Task: estimate the r2SCAN-D4//ωB97X-D3(BJ) result for F⁺ fragment ion production via e⁻ + C$_2$F$_3$ → CF$_2$C + F⁺ + 2e⁻ in the gas phase (parent molecule: trifluorovinyl radical) (remark: not checked against measurements).
Answer: E$_{th}$ (thermochemical, 0 K) 22.44 eV

Task: estimate the DFT-r2SCAN result for an O vacancy holding one H in amorphous InGaZnO4 of low density (4.75 g/cm³) (charge -1, with H bonded to Zn at 1.53 Å, and 3.10 Å from the nearest O) (remark: a learned potential made the glass; this method's wavenumbers just missed their lab check).
Answer: highest harmonic vibrational frequency of H 1847 cm-1 and q$_{Bader}$(H) -0.38 e

Q: What does DFT-PBEsol give for Mo$_{30}$Si$_{45}$O$_{25}$ with an amorphous structure (quenched from the melt) (remark: its elements have begun to separate, so it may depend on the cell's size; a learned potential made the glass)?
A: The min. O–O NN distance is 2.33 Å, the closest O···Mo contact is 2.00 Å, the closest O···Si contact is 1.59 Å, the min. Mo–Mo NN distance is 2.41 Å, the closest Mo···Si contact is 2.34 Å and the min. Si–Si NN distance is 2.28 Å.

Task: estimate the LAK + Boltzmann transport with a constant mean free path result for Ba$_3$Cd$_2$As$_4$ in No. 12 (r2SCAN-relaxed structure, b < c < a) (remark: the same calculation in r2SCAN missed its lab check; without dispersion, so weakly bound layers or chains may lie too far apart; its Fermi surface is small, so slight doping could change this greatly; it has a gap, or nearly one, in some functional, so may be no metal; so anisotropic that a polycrystal's value can lie far from the mean).
Answer: single-band carrier concentration at 295 K from the absolute value of the mean R$_H$ 0.0140 ×10²² cm⁻³ and Hall mobility per nanometre of carrier mean free path (T = 295 K) 6.64 cm²/(V s)

Task: estimate the DFT-PBEsol result for the band of the Si-H stretch of SiH2 bonded to Ge and Si (one mode per cell) at the reacting site after the step Si2H6(g) → Si2H5* + H* (at the two atoms of one dimer (bare Si and bare Ge)) on adsorbate-free Si(001)-(2x1) (cell area 2.4 nm²) (remark: not checked against measurements; the product may have lower forms).
Answer: IR intensity per cell from the dynamic dipole normal to the surface 9.6 km/mol

Task: estimate the DLPNO-CCSD(T)/CBS//B3LYP-D4 plus ωB97M-V/SMD solvation result for aqueous-phase scission of the silicon–oxygen bond in Si(OH)$_3$-OSiH$_3$ (a molecular model for SiO$_2$) by the F⁻ ion (associative attack at 1 molar etchant, with 2 more water molecules included explicitly) (remark: this method missed its lab check).
Answer: Gibbs energy of activation at 25 °C taken as the largest increase from the reactants or any preceding minimum 42.9 kJ/mol and log10 of the per-bond transition state theory rate in s⁻¹ at 25 °C in 1 M etchant 5.3

Q: What does DFT-r2SCAN give for Zn-Ta co-doped wurtzite AlN with 4.17% Zn and 2.08% Ta on the cation sites (stress-free, one Al$_{45}$Zn$_2$TaN$_{48}$ SQS, homogeneous ferroelectric reversal along the path through the layered-hexagonal nonpolar reference) (remark: the same calculation in r2SCAN+rVV10 missed its lab check; real films switch at far lower fields)?
A: The intrinsic coercive field for forward switching, from the steepest slope of the energy path is 29.6 MV/cm and the backward intrinsic coercive field (maximum-slope estimate from the switching path) is 30.1 MV/cm.

Task: estimate the r2SCAN+rVV10 result for an inhibitor layer of butylamine (bound by BuNH2 → C4H10N* + ½ H2) on clean (100)-oriented TiN surface (1.78 nm² supercell) (remark: this method missed its lab check on layers' densities and losses; its electronic state is in doubt).
Answer: stepwise reaction energy per added molecule for a coverage increase from 5.6 to 6.2 molecules/nm² 0.12 eV

Task: estimate the DFT-PBEsol result for layered hexagonal (held flat) Al0.75Sc0.25N with Si on 12.5% of the cation sites and compensating vacancies on 4.17% of the cation sites (stress-free, one quasi-random Al28Sc12Si6N48 cell) (remark: not checked against measurements).
Answer: energy referenced to the wurtzite polymorph 124.0 meV per formula unit

Q: What does HSE06 on r2SCAN+rVV10 geometries give for a slab model of the monoclinic HfO$_2$ ($\bar{1}$11) surface (P21/c, free-standing, 3 cation layers) (each surface carrying 4 added H$_2$O per 44 Å²) (remark: not checked against measurements; some molecules are loosely bound and turn easily; sensitive to the arrangement of H; the k-mesh can miss a band edge)?
A: The electron affinity (EA) from the bulk conduction band minimum, higher-vacuum-level face is 0.54 eV and the electron affinity E$_{vac}$ − E$_C$ (bulk E$_C$, lower of the two faces' vacuum levels) is 0.50 eV.

Task: estimate the DFT-HSE06 result for O vacancy in the vicinity of the a-InGa$_3$Zn$_2$O$_8$/a-Al$_2$O$_3$ interface (with the Fermi level at the a-InGa$_3$Zn$_2$O$_8$ VBM and O$_2$ molecules as reference state, 1.2 Å into a-Al$_2$O$_3$ from interface 1, bonds to 2 aluminum and 1 gallium) (remark: one site in one model; a nearby site is lower; a lower state of another sort isn't counted; includes a wider rearrangement of the stack; not converged with the cell's size; a lower structure may be missing; not checked against measurements).
Answer: ΔH$_f$ (q = +2) -1.03 eV

Q: What does HSE06 ΔSCF give for the mean line of the regular Ge atoms inside the Ge in a stack of GeO2 on Ge(111) (remark: one small model of the interface)?
A: The difference of the Ge 2p binding energy from that of gaseous GeH4 (the solid's counted from the valence band maximum of Ge, and the gas's from the vacuum level) is -7.52 eV.

Task: estimate the r2SCAN on r2SCAN+rVV10 geometries result for a C atom (bonded to 3 F and C; one of 4 alike) of gaseous bis(hexafluoroacetylacetonato)palladium (Pd(hfac)2) (in the isolated-molecule limit).
Answer: ground-state QTAIM charge of C 1.90 e and QTAIM charge of C in the presence of the core hole, including the hole's charge 0.90 e

Task: estimate the HSE06 on r2SCAN geometries result for the extrinsic stacking fault on (111) in ZnS in F-43m (repeated every 50 Å) (remark: a shift away from the gap comes only from the repetition).
Answer: calculated decrease in band gap -0.005 eV, VBM shift relative to the perfect crystal 0.005 eV and CBM shift relative to the perfect crystal 0.010 eV

Task: estimate the scalar-relativistic Hartree-Fock result for the yttrium–bismuth neutral-atom pair in isolation (b = 0 trajectory on the lowest electronic state found, as a function of relative translational energy) (remark: not checked against measurements).
Answer: closest-approach distance at 1000 eV 0.743 Å and closest-approach distance at 3000 eV 0.538 Å

Q: What does RPBE//r2SCAN+rVV10 give for an inhibitor layer of butylamine (bound by BuNH2 → C4H10N* + ½ H2) on Cu(111) (clean surface) (1.48 nm² supercell) (remark: r2SCAN+rVV10 missed its lab check on layers' densities and losses)?
A: The stepwise reaction energy per added molecule for a coverage increase from 4 to 4.7 molecules/nm² is 1.43 eV and the stepwise reaction energy per added molecule for a coverage increase from 4.7 to 5.4 molecules/nm² is 1.69 eV.

Q: What does DFT-r2SCAN give for an O atom (bonded to 1 In, 1 Ga and 1 Zn; 3.01 Å from the defect) at an O vacancy (charge 0; the missing O was bonded to 2 Ga and 1 Zn; nearest metals Ga at 1.6 Å, Ga at 1.7 Å, Zn at 1.8 Å, Ga at 3.7 Å and Zn at 3.9 Å) in a-In–Ga–Zn–O with cation ratio In:Ga:Zn = 1:3:2 (remark: such values missed their lab check; a learned potential made the glass)?
A: The ¹⁷O C_Q is 5.25 MHz and the asymmetry η$_Q$ of the quadrupole coupling tensor is 0.67.

Q: What does PBEsol on r2SCAN+rVV10 geometries give for a free-standing (111) film of 5 cation layers cut from cubic (Fm-3m) ZrO2 (with 2 H2O taken up on each face per 45 Å² cell) (remark: not checked against measurements; the film left that phase as it relaxed, and what it became depends on the search; sensitive to the arrangement of H)?
A: The magnitude of the vacuum potential step across the slab is 0.22 eV.

Q: What does LAK on r2SCAN geometries give for an O atom (bonded to 2 In and 2 Ga at 1.88 to 2.44 Å) in indium gallium oxide (amorphous, 3 In per 1 Ga) (pristine, quenched model 1) (remark: such values missed their lab check; a learned potential made the glass)?
A: The ¹⁷O C_Q is -2.13 MHz.

Task: estimate the HSE06 on r2SCAN geometries result for an O atom (bonded to 3 In and 1 Ga at 1.93 to 2.41 Å) in amorphous In-Ga-Zn oxide (In:Ga:Zn = 2:3:1) (defect-free, quenched sample 2) (remark: such values missed their lab check; a learned potential made the glass).
Answer: ¹⁷O C_Q 1.43 MHz

Q: What does r2SCAN on r2SCAN+rVV10 geometries give for a surface Ru atom (bonded to H, 6 Al and 4 Ru, and to 2 C and Pt of the adsorbate; 0.5 Å above the adsorbate-free surface's top heavy atom) beside intact adsorbed Pt(MeCp)Me3 on RuAl(110) (clean surface) (θ = 1.00 nm⁻²) (remark: partly dissociated, with a bond stretched by over 18%; at best metastable, as a reacted form is lower)?
A: The ground-state QTAIM charge of Ru is -0.92 e and the QTAIM charge of Ru in the presence of the core hole, including the hole's charge is -0.91 e.

Q: What does ωB97M-V//r2SCAN+rVV10 give for the reaction GaCl2* + F* + HCl(g) → GaCl3* + HF(g) at a top Ga atom (originally bonded to 3 N and 3 F) on GaN(0001), with three F for every four top Ga atoms (1.40 nm² surface cell) (remark: not checked against measurements; a state may be metastable; the polar slab has an unscreened field)?
A: The ligand-uptake reaction energy is -0.36 eV.

Task: estimate the ωB97M-V//r2SCAN+rVV10 result for the reaction O-H* + HfCp(OMe)3 → O-Hf(C5H5)(OMe)2* + MeOH (HfCp(OMe)3 = (cyclopentadienyl)trimethoxohafnium) at a full inhibitor layer of (dimethylamino)trimethylsilane (bound by SiMe3(NMe2) + H* → SiC3H9* + C2H7N; 2.8 per nm²), less one molecule per cell, on OH-terminated amorphous SiO$_2$ (4.1 OH nm⁻²) (1.45 nm² supercell) (remark: not checked against measurements; one patch of a glass that a learned potential made; the slab has a lower form).
Answer: saddle-point energy relative to the isolated reactants -0.73 eV, surface reaction barrier starting from the adsorbed state 0.12 eV, shift of the transition-state energy by the inhibitor, inhibited less uninhibited surface, each at its best site 0.35 eV, reaction energy with the products still adsorbed, referenced to the separated reactants -1.38 eV and reaction energy from the separated reactants to the separated products -0.72 eV

Q: What does RPBE on r2SCAN+rVV10 geometries give for one Na atom on a free-standing pristine HfS$_2$ monolayer with the octahedral 1T structure (remark: the same calculation in r2SCAN+rVV10 missed its lab check)?
A: The binding energy at the global-minimum site with respect to the free atom, positive if bound is 2.03 eV.